Computed values

* Nb2O5 (niobium(V) oxide) [#59], (010) facet, 12.9 Å film: PBEsol theoretical band gap 1.2 eV [experiment: bulk Nb2O5 (amorphous): band gap = 3.4 eV]
* (110)-oriented rock-salt scandium monosulfide surface [#225], 7.3 Å film: r2SCAN mean distance to the nearest neighbour 2.541 Å, distance between the film's outermost nuclei 5.698 Å, shortest distance between two atoms 2.465 Å